DFT results

Formula & Space group & Case & Theory & Remark & Ionization potential (IP) [eV] \\
\hline
Sn5HgSe6 & C2/m & (010) surface, 12.5 Å film & r2SCAN & - & 4.48 \\
BeZnSe2 & Pmc2_1, no. 26 & (010) face, 6.6 Å film & PBEsol & - & 5.73 \\
CaS2C2O6F6 & R-3 & sheet, 2 layers & HSEsol & - & 9.38 \\
KAuCl2 & C2/m & (100) surface, 12.2 Å film & WC & - & 6.30 \\
WMo3Se4Te4 & - & two-dimensional (2D) nanosheet & r2SCAN & doubtful & 5.67 \\
Mo2S2SeTe & C2/m, no. 12 & two-dimensional (2D) nanosheet, 2 layers & optB86b-vdW & - & 5.72 \\
W2S3Se & Cm, no. 8 & two-dimensional (2D) nanosheet, 2 layers & HSE06@PBE & doubtful & 5.80 \\
GaBNP & - & two-dimensional (2D) nanosheet & HSE06 & - & 5.89 \\
ZrSnS4 & - & two-dimensional (2D) nanosheet & LDA & - & 6.88 \\
NaCd2InS4 & I-42m & (100) surface, 9.0 Å film & PBEsol & - & 5.73 \\
σ-Ni2P2O7 & P2_1/c, no. 14 & (010) face, 4.9 Å film & HSE06 & not the ground state & 8.22 \\
CeH2P2O6 & P-3m1, no. 164 & two-dimensional (2D) nanosheet, 1 layer & rVV10 & - & 6.74 \\
HfSn2SiO8 & Immm, no. 71 & (001) face, 10.0 Å film & rMS-RPBEl & - & 6.65 \\
YAlN2 & Pna2_1, no. 33 & (010) face, 10.5 Å film & LDA & - & 4.24 \\
GaAl2B2As5 & R3m & (11-20) surface, 7.5 Å film & rev-vdW-DF2 & - & 5.11 \\
SrAgP & P6_3/mmc, no. 194 & (11-20) face, 4.4 Å film & r2SCAN & - & 3.55 \\